Calculated properties

SevenNet-l3i5 (machine-learned potential) run on Ba2LaRuO6 (space group R-3, no. 148), +1.6% strain applied along the [1-100] axis finished: E_strain = 0.746 meV per atom, axial stress under uniaxial loading (tensile positive) = 1.463 GPa
EAM (force field) run on MgTiAg4 (space group Cmmm), -1.5% uniaxial strain along [100] (remark: doubtful: it relaxed to a cell whose proportions differ from the given one's by over 8%) finished: E_strain = 0.685 meV per atom, axial stress under uniaxial loading (tensile positive) = -0.740 GPa